First-principles data

We ran optB88-vdW//rev-vdW-DF2 on Mo(PhEt)2 adsorbed on Mo(110) precovered with 0.6 PhEt per nm² (1.75 nm² cell, PhEt: ethylbenzene) (remark: the same calculation in rev-vdW-DF2 missed its lab check on clean surfaces) and found that its ΔΔE_ads vs. clean surface (positive = weaker binding) is 0.07 eV.
When CHOH adsorbate on Ru(0001) predosed with 1.3 cod per square nanometre (1.59 nm² cell, cod: 1,5-cyclooctadiene) is calculated with rev-vdW-DF2 (remark: this method missed its lab check on clean surfaces; an adsorbed state may be short-lived; the clean surface's cell may differ in width), the ΔΔE_ads vs. clean surface (positive = weaker binding) is 0.17 eV.
When RhCl(PF3)2 adsorbed on Si-precovered Rh(211) with 4.5 Si atoms per nm² (supercell area of 1.78 nm²) is calculated with r2SCAN+rVV10//rev-vdW-DF2 (remark: the same calculation in rev-vdW-DF2 missed its lab check on clean surfaces; a bond is so stretched that an adsorbate may be little more than its pieces; it may split as it lands; an adsorbed state may be short-lived; the slab's lower magnetic state isn't used), the ΔΔE_ads vs. clean surface (positive = weaker binding) is 0.10 eV.